crystal & system & theory & remark & result \\
\hline
HfBr4 adsorbed on amorphous SiO2 with 4.1 Si-CH3 per nm² & coverage 0.69 per nm², intact & HSE06-D3//r2SCAN+rVV10 & not checked against measurements; one small patch, and a learned potential made the glass & adsorption energy (negative if bound) -1.11 eV \\
MoS2 monolayer & one impact of a neutral 25 eV Ar atom, incident along the normal, on a line that passes 1.44 Å from S at the top and 1.89 Å from S at the top, slab at 0 K, at the moment of the greatest force on the projectile & HSE06 on r2SCAN geometries & not checked against measurements; one trajectory, not a mean & potential energy (relative to the slab at rest and the projectile far away) 10.15 eV \\
reaction Si(OH)3-OSiH3 + CH3COOH (aq, Si-O cleavage, SiO2 cluster model) & 3 additional explicit water molecules, 1 M etchant, associative mechanism & ωB97M-V/C-PCM//B3LYP-D4 & this method missed its lab check; the change with temperature is unreliable & log10 of the Eyring rate per bond in s⁻¹ (80 °C, 1 mol/L of etchant) -2.0 \\
amorphous Ga-Zn-O with Ga:Zn = 1:1 & Zn atom (bonded to 4 O; 3.48 Å from the defect) at an O vacancy (charge 0; the missing O was bonded to 3 Ga; nearest metals Ga at 1.5 Å, Ga at 1.7 Å, Ga at 2.7 Å, Zn at 3.1 Å and Zn at 3.2 Å) & HSE06 on r2SCAN geometries & such values missed their lab check; a learned potential made the glass; the sign means little, as η is near 1 & quadrupole coupling C_Q of ⁶⁷Zn 14.7 MHz \\
gas-phase dissociative ionization e⁻ + MoOCl(OtBu) → MoO(OtBu) + Cl⁺ + 2 e⁻ & - & r2SCAN-D4//ωB97X-D3(BJ) & not checked against measurements & thermochemical threshold energy at 0 K 17.41 eV \\
diamond (C) & Er on a lattice site, defect charge -1, carrier-phonon scattering not included & PBEsol (partly with r2SCAN force constants) + T-matrix and Boltzmann transport & the same calculation in r2SCAN missed its lab check on dopants that give free carriers; from a small supercell, whose images affect the defect strongly & threshold defect concentration (lowering the lattice thermal conductivity at 300 K by 10%) 1e+18 cm⁻³; threshold defect concentration (lowering the lattice thermal conductivity at 300 K by 50%) 1.5e+19 cm⁻³ \\
reaction Ni(tmeda)Cl2(g) + [Al(N(CH3)2)3]2(g) → Ni(s) + 2 Al(N(CH3)2)2Cl(g) + tmeda(g) + 2 CH3NCH2(g) + H2(g) & tmeda: tetramethylethylenediamine & r2SCAN+rVV10//rev-vdW-DF2 & this method missed its lab check, putting depositions too far uphill & electronic reaction energy 4.34 eV; reaction free energy with each gas at 1 bar (200 °C) 0.40 eV; reaction free energy with each gas at 1 bar (300 °C) -0.32 eV; reaction free energy with each gas at 1 bar (400 °C) -1.03 eV \\
gas-phase dissociative electron attachment e⁻ + Si(vinyl)F2 → Si(vinyl)F⁻ + F & - & PBE0-D3(BJ)//ωB97X-D3(BJ) & not checked against measurements & thermochemical threshold energy at 0 K 4.16 eV \\
the gas-phase dissociation Al(vinyl)⁻ → Al⁻ + C2H3 & - & ωB97M-V//ωB97X-D3(BJ) & not checked against measurements; more diffuse functions might bind the anion more; the ion is at best metastable & dissociation energy at 0 K 3.16 eV \\
CH2CHCCH2 adsorbed on Rh(211) & - & optB88-vdW//rev-vdW-DF2 & the same calculation in rev-vdW-DF2 missed its lab check & formation energy (against CH4(g) and H2(g)) 3.00 eV \\
amorphous oxide with a metal composition of In:Ga:Zn = 1:1:4 & O atom (bonded to 1 In and 3 Zn; 2.78 Å from the defect) at an O vacancy (charge +2; the missing O was bonded to 1 In and 3 Zn; nearest metals Zn at 1.9 Å, Zn at 2.1 Å, In at 2.2 Å, Zn at 2.5 Å and Zn at 3.6 Å) & HSE06 on r2SCAN geometries & such values missed their lab check; a learned potential made the glass & quadrupole coupling C_Q of ¹⁷O -1.53 MHz \\
O at the asymmetric 70° grain boundary (10 -6 -4 1)/(8 -6 -2 -9) in hcp Ru & lowest arrangement found, 3.97 solute atoms per nm² & r2SCAN meta-GGA & the solute changed the boundary's structure; a lower structure may exist & shortest O-Ru distance 1.98 Å; mean Bader charge of the O solute atoms -0.98 e; mean Voronoi volume of the O solute atoms 11.9 Å³ \\